Computed values

Q: What does r²SCAN give for Co₄UB₄ (P4₂/nmc, no. 137)?
A: The avg. Bader vol. (U) is 16.7 Å3, the avg. Bader vol. (Co) is 9.8 Å3 and the avg. Bader vol. (B) is 7.9 Å3.